Calculated properties

solid Ga$_{2}$O$_{3}$ (C2/m), etch reaction 1/2 Ga2O3(s) + 3 Hacac(g) → Ga(acac)3(g) + 1.5 H2O(g)
functional: r2SCAN+rVV10
overall energy of reaction per atom etched: -0.07 eV

NH2 adsorbed on amorphous Si2N2O with 1.7 NH2, 3.4 OH and 3.4 NH per nm², adsorbed without dissociation, 0.85/nm²
functional: r2SCAN+rVV10
remark: one small patch, and a learned potential made the glass; the surface is metastable, as it has a lower form; a bond of the surface opens
energy cost of deforming the surface to its adsorbed geometry: 4.27 eV
adsorbate preparation energy: 0.06 eV
adsorbate-surface interaction energy relative to the deformed fragments: -5.81 eV
ΔE$_{c}$,nl on adsorption (nonlocal dispersion term): -0.13 eV
zero-point vibrational energy difference upon adsorption: 0.20 eV
maximum harmonic frequency of the adsorbate: 3641 cm-1

amorphous mixed oxide of indium, gallium and zinc in the atomic proportions 1:3:2, Ga atom (neighbours O at 1.83, 1.85 and 1.92 Å; H at 1.57 Å; nearest metal Ga at 2.88 Å; 1.57 Å from the defect) at an O vacancy holding one H (charge -1; as H on metal; the missing O was bonded to 1 In and 3 Ga; nearest metals Ga at 1.8 Å, Ga at 2.2 Å, In at 2.2 Å, Ga at 2.4 Å and Ga at 3.0 Å)
functional: r2SCAN
remark: such values missed their lab check; a learned potential made the glass; metals trap two of the electrons, and in HSE06 such forms are almost never as stable as charge +1; includes a lasting rearrangement of the glass
nuclear quadrupole coupling constant C_Q of ⁷¹Ga: 20.6 MHz
quadrupolar asymmetry parameter η$_{Q}$: 0.47

two-atom system of uncharged He and Co in free space, spin treatment: unrestricted, state: lowest found
functional: scalar-relativistic r2SCAN
net number of unpaired electrons at 0.05 Å: 1
net number of unpaired electrons at 0.07 Å: 1
net number of unpaired electrons at 0.1 Å: 1
net number of unpaired electrons at 0.125 Å: 1
net number of unpaired electrons at 0.15 Å: 1
net number of unpaired electrons at 0.2 Å: 1

transfer of the cyclic CCHCHCHCH ligand from adsorbed Co(cyclo[CCHCHCHCH])(CO)$_{2}$ to the Co(0001) surface, giving Co(CO)$_{2}$* and cyclo[CCHCHCHCH]*
functional: optB88-vdW//rev-vdW-DF2
remark: this method puts whole depositions too far uphill
reaction energy for separately adsorbed reactants and products: 0.63 eV

the gas-phase dissociative electron attachment e⁻ + HfCp(NMe2)3 → HfCp(NMe2)2⁻ + NMe2
functional: ωB97M-V//ωB97X-D3(BJ)
remark: not checked against measurements
thermodynamic threshold energy at 0 K: 3.94 eV

clean Si(001)-(2×1) surface, neutral Ga atom on Si's site, periodic surface cell, 2.36 nm²
functional: rev-vdW-DF2//r2SCAN+rVV10
remark: r2SCAN+rVV10 missed its lab check; includes a rearrangement of the surface; may include the trapping of the dopant's carrier
segregation energy from the ninth to the fourth atomic layer (under a dimer row), negative if favourable: -0.18 eV

non-crystalline silicon oxycarbide containing 9 atom % C but no H (simulation cell Si$_{42}$C$_{10}$O$_{64}$), reaction Si-O + HCl → Si-Cl + H-O of one molecule with one Si-O bond, in the TS for cleavage of one 1.65 Å bond selected for a low saddle-point energy, between the attacked Si (bonded to 3 O, 1 C) and the leaving O (bonded to 2 Si, bond angle 92°)
functional: r2SCAN+rVV10
remark: the glass is a bond-switching model; the highest of 2 saddles
imaginary vibrational frequency with the remaining glass atoms frozen: 640 cm-1
leaving-group distance d(Si–O_lg) at the attacked Si: 1.74 Å
distance between the attacked Si and the Cl of the molecule: 2.58 Å
Cl–H distance (Cl from the molecule, H the transferred atom): 1.60 Å
leaving O–transferred H separation: 1.17 Å

Cu (Fm-3m), interstitial O, most stable site, O next to 6 Cu
functional: r2SCAN
d$_{min}$(O-Cu): 1.97 Å
O offset from the nearest ideal Cu position: 1.79 Å

wurtzite BeO (P6$_{3}$mc, no. 186), interstitial fluorine atom (F$_{i}$)
functional: HSE06
closest fluorine–beryllium distance, charge state +1: 1.67 Å
closest fluorine–beryllium distance, charge state -1: 1.58 Å

corundum (Al$_{2}$O$_{3}$), substitutional palladium impurity at the aluminum site (PdAl), defect charge of +1
functional: r2SCAN
average partial charge from Bader analysis of 6 oxygen atoms 2.0 Å away from the defect center: -1.38 e
Bader atomic charge at a single Al site (distance to defect centre: 2.7 Å): 2.51 e
average partial charge from Bader analysis of 3 aluminum atoms 2.8 Å away from the defect center: 2.51 e
average partial charge from Bader analysis of 3 oxygen atoms 3.2 Å away from the defect center: -1.67 e
average partial charge from Bader analysis of 2 aluminum atoms 3.3 Å away from the defect center: 2.51 e

two-atom system of uncharged Ru and I in free space, spin treatment: unrestricted, state: lowest found
functional: scalar-relativistic LDA
remark: unlike r2SCAN's
net number of unpaired electrons at 0.45 Å: 1
net number of unpaired electrons at 0.5 Å: 3
net number of unpaired electrons at 1.6 Å: 1

Ti on Ga's site near the interface of amorphous Al2O3 on amorphous InGa3Zn2O8, 2.2 Å into the amorphous InGa3Zn2O8 from interface 1
functional: TASK
remark: one site in one model; shallow levels aren't counted
charge state stable throughout the band gap of amorphous InGa$_{3}$Zn$_{2}$O$_{8}$: 1 e

an extra In atom in amorphous SiO2 of low density, mean over cells' lowest sites
functional: HSE06 on r2SCAN geometries
remark: not checked against measurements; the glass is a bond-switching model
(+/2+) double donor level above the valence band: 0.19 eV
(0/+) donor level above the valence band: 5.79 eV

cubic GaAs, substitutional copper impurity at the gallium site (CuGa), atoms exchanged with reservoirs of the pure elements
functional: rev-vdW-DF2 with HSE06 band edges
remark: not checked against measurements
defect formation energy at mid-gap: 1.40 eV
favored charge state for the Fermi level at the gap center: -2 e

melonite (NiTe$_{2}$), r2SCAN-relaxed structure
functional: r2SCAN
remark: without dispersion, so weakly bound layers or chains may lie too far apart
v$_{F}$ (Fermi-surface average): 6.76 ×10⁵ m/s

gaseous FeI2(CO)3, name: tricarbonyldiiodoiron
functional: ωB97X-D3(BJ)
remark: a ground state's spin is unsure
Hirshfeld charge on Fe: 0.04 e
per-atom I Hirshfeld charge: -0.17 e
least positive Hirshfeld partial charge among the CO ligands: 0.08 e
highest Hirshfeld charge on any carbonyl ligand: 0.15 e
Hirshfeld spin density on Fe: 1.89
integrated spin density on each I atom (Hirshfeld partitioning): 0.06

clean Si(100)-p(2×2) surface with asymmetric dimers, S atom (bonded to 4 F, and to 2 Si of the surface) of intact adsorbed SF4, θ = 0.85 nm⁻²
functional: r2SCAN on r2SCAN+rVV10 geometries
remark: at best metastable, as a reacted form is lower; less sure, as electrons probably drifted into a level that the hole pulls down
final-state Bader charge of S, including the core-hole charge: 1.17 e
Bader electron gain ΔN of the adsorbate in response to core ionization (overestimates the transferred charge): 0.66

amorphous In-Ga-O with In:Ga = 3:1, O atom (neighbours Ga at 1.82 Å (which has 4 O), In at 2.10 Å (6 O), In at 2.21 Å (6 O); 2.4 Å from the defect) at interstitial H (charge -1; as H on metal; nearest metals In at 1.8 Å, In at 2.0 Å, Ga at 2.4 Å, In at 2.9 Å and In at 3.5 Å)
functional: LAK on r2SCAN geometries
remark: such values missed their lab check; a learned potential made the glass; usually not the lowest form at this charge; includes a lasting rearrangement of the glass
¹⁷O quadrupole coupling constant (C_Q): 5.17 MHz
quadrupolar asymmetry parameter η$_{Q}$: 0.54

gaseous SbH(NHMe)2, name: hydridobis(methylamido)antimony
functional: ωB97M-V//ωB97X-D3(BJ)
remark: not checked against measurements
vertical ionization energy: 8.29 eV
adiabatic ionization energy: 7.72 eV

free-standing (112) slab of tetragonal (P42/nmc) ZrO$_{2}$ with 8 cation layers, orientation given for a 3.6 × 3.6 × 5.2 Å bulk cell, uncapped film at its equilibrium in-plane lattice constants, areas referred to the as-cut film
functional: one-shot HSE06 on r2SCAN+rVV10 orbitals and geometries
remark: not checked against measurements
bulk energy difference ΔE, parent phase minus monoclinic (P21/c) phase: 96.6 meV per cation

breakdown of CCHCHCC already adsorbed on Al/Co-terminated CoAl(110) into CHCC* and CHC*
functional: r2SCAN+rVV10//rev-vdW-DF2
remark: the same calculation in rev-vdW-DF2 missed its lab check; the slab's lower magnetic state isn't used
forward activation barrier from the adsorbed reactant: 1.53 eV

loss of O⁻ from Rh(O)H$_{2}$ on gas-phase electron attachment to leave neutral RhH$_{2}$
functional: r2SCAN-D4//ωB97X-D3(BJ)
remark: not checked against measurements
thermodynamic threshold energy at 0 K: 2.41 eV

reaction of Rh(CH3CH(CH2)CH3)Cl2* with H* to form RhCl2* and CH3CH(CH3)CH3* on Al/Rh-terminated RhAl(110)
functional: RPBE//rev-vdW-DF2
remark: this method puts whole depositions too far uphill
reaction energy for separately adsorbed reactants and products: -0.74 eV